formula & symmetry & system & functional & bond length P-C (the shortest at the defect) [Å] \\
\hline
4H-SiC & P63mc & Mg on Si's site next to P on Si's site, 4H polytype, charge -1, C1 symmetry & HSE06 at r²SCAN's lattice & 1.736 \\